SiO2 on the polar planes of SiC (4H polytype, model 2), C atom (bonded to 1 C at 1.68 Å and 4 Si at 1.79 to 1.92 Å; 2.0 Å from the defect's centre; 1.5 Å into the 4H-SiC from the interface at the Si face (0001) of 4H-SiC) at a C dangling bond (backed by three Si, a C adatom over a second-layer C) with added H (charge +2; 0.5 Å into the amorphous SiO2 from the interface at the Si face (0001) of 4H-SiC) in a stack by DFT-HSE06 (remark: one small model of the interface; the defect has rebonded away from its first site) => IAO atomic charge of carbon in the electronic ground state -0.95 e
a shorted capacitor of polar (Pca21) ZrO2 (001) between Si-ended WSi2(001) electrodes, 8 cation planes thick, tetragonal WSi2 strained to fit the film, abrupt single-domain model, polarization counted from cubic fluorite, polarized from bottom to top, with one O moved from the film's outermost layer into the electrode at the bottom interface, one per 53 Å², neutral cell, planes counted from the interface that the polarization points away from by r2SCAN+rVV10 (remark: not checked against measurements) => polar cation–anion off-centring along the film normal in cation layer 2 0.33 Å, polar cation–anion off-centring along the film normal in cation layer 3 0.34 Å, polar cation–anion off-centring along the film normal in cation layer 4 0.34 Å, polar cation–anion off-centring along the film normal in cation layer 5 0.35 Å, polar cation–anion off-centring along the film normal in cation layer 6 0.36 Å, polar cation–anion off-centring along the film normal in cation layer 7 0.37 Å
beta-gallium(III) oxide, point defect C_O, charge -1, spin 1/2, on the O site with 3 Ga at a mean 1.87 Å, about Cs symmetry, nucleus: Ga with 1 C at 1.90 Å and 5 O at 1.97 to 2.24 Å, 1.9 Å from the atom with the most spin by PBEsol on HSE06 geometries (remark: the isotropic part lacks core polarization) => gallium-69 contact hyperfine constant -196 MHz, ⁶⁹Ga anisotropic hyperfine parameter b (A∥ = a + 2b) 6.09 MHz
the reaction Rh(acac)(cod)* → Rh(acac)* + cod* on Rh(211) precovered with 5.6 Al per nm², 1.78 nm² cell, acac: acetylacetonate, cod: 1,5-cyclooctadiene by harmonic transition-state theory on optB88-vdW//rev-vdW-DF2 (remark: the same calculation in rev-vdW-DF2 missed its lab check on clean surfaces' barriers; it may split as it lands; may be too fast, as any rise to the separated fragments isn't counted) => log₁₀ of the forward rate constant kf (s⁻¹) at 200 °C 4.4, log₁₀ of the forward rate constant kf (s⁻¹) at 300 °C 6.1, log₁₀ of the forward rate constant kf (s⁻¹) at 400 °C 7.2
surface reaction SiCl4* → SiCl3* + Cl* on NiSi (111), Ni/Si-terminated, carrying 1.9 EtCp per nm² beforehand, surface cell area 1.54 nm² by harmonic transition-state theory on optB88-vdW//rev-vdW-DF2 (remark: the same calculation in rev-vdW-DF2 missed its lab check on clean surfaces' barriers; may be too fast, as any rise to the separated fragments isn't counted) => log₁₀ of the forward rate constant kf (s⁻¹) at 200 °C 6.7, log₁₀ of the forward rate constant kf (s⁻¹) at 300 °C 7.7, log₁₀ of the forward rate constant kf (s⁻¹) at 400 °C 8.4, decadic logarithm of the reactive sticking coefficient at 300 °C in the absence of blocking by the layer -2.9
a-In-Zn-O (cation ratio In:Zn = 1:5), O atom (neighbours Zn at 1.98 Å (which has 4 O), In at 2.05 Å (4 O), In at 2.07 Å (5 O); 2.35 Å from the defect) at an O vacancy (charge +2; the missing O was bonded to 2 In and 2 Zn; nearest metals In at 2.4 Å, In at 2.5 Å, Zn at 2.6 Å, Zn at 2.6 Å and Zn at 3.4 Å), broadening of 1 eV, energy axis shifted so the ZnO peak matches experiment by r2SCAN with a full core hole (remark: such values missed their lab check; a learned potential made the glass) => rising-edge energy at 0.25 Mb in the O K-edge absorption spectrum 531.29 eV, centroid energy of the O K-edge absorption spectrum between 528 and 548 eV 538.21 eV, X-ray absorption peak energy Ep (O K edge, 1st of 2 peaks) 532.5 eV, energy of the 2nd of 2 peaks in the O K-edge XANES 541.1 eV
amorphous indium gallium zinc oxide with an atomic ratio of In:Ga:Zn = 2:1:3, Zn atom (bonded to 4 O; 2.40 Å from the defect) at interstitial H (charge -1; as a hydroxyl; nearest metals Zn at 2.4 Å, Ga at 2.5 Å, Ga at 2.5 Å, Ga at 2.6 Å and Zn at 3.3 Å) by DFT-r2SCAN (remark: such values missed their lab check; a learned potential made the glass; metals trap two of the electrons, and in HSE06 such forms are almost never as stable as charge +1; includes a lasting rearrangement of the glass) => ⁶⁷Zn quadrupole coupling constant (C_Q) 38.9 MHz, asymmetry parameter η of the electric field gradient tensor 0.62
O at an interstitial site in amorphous In-Zn oxide (In:Zn = 5:1 at. ratio), mean over 3 sites with 4 In around the defect's anion, Fermi level at the conduction band minimum, against ½O2 by DFT-HSE06 (remark: a learned potential made the glass; not checked against measurements, and a related check on crystals missed) => E_f (q = -2) -0.11 eV
adsorbed NH2 on Ir(100) by RPBE//rev-vdW-DF2 (remark: the same calculation in rev-vdW-DF2 missed its lab check) => formation energy referenced to gas-phase NH3 and H2 -0.54 eV
near-interface Ge vacancy, HfO2/SiO2 on (001) Si0.5Ge0.5 strained to the Si lattice, 1.7 Å deep in Si0.5Ge0.5, measured from interface 1 (upper (001) face of Si0.5Ge0.5 against SiO2), 4 Si neighbours by TASK (remark: one site in one model; shallow levels aren't counted; a nearby site is lower; a lower state of another sort isn't counted; includes a wider rearrangement of the stack) => stable charge state q at EF = EV (Si0.5Ge0.5) 0.00 e, stable charge state for the Fermi level at the Si0.5Ge0.5 conduction band minimum -2 e
SiMe3(NMe2) adsorbed on bare tetragonal SrTiO3(001), SrO-ended, coverage 0.83 per nm², intact by rev-vdW-DF2//r2SCAN+rVV10 (remark: not checked against measurements; the real surface's reconstruction is left out) => adsorption energy, defined as E(adsorbate/surface) − E(surface) − E(free adsorbate) -0.88 eV
W(CO)6 adsorbed on hydroxylated rutile SnO2(110), with 4.7 terminal OH and 4.7 bridging OH per nm², coverage 0.78 per nm², intact by rev-vdW-DF2//r2SCAN+rVV10 (remark: not checked against measurements; depends on the slab's thickness) => adsorption energy, defined as E(adsorbate/surface) − E(surface) − E(free adsorbate) -0.33 eV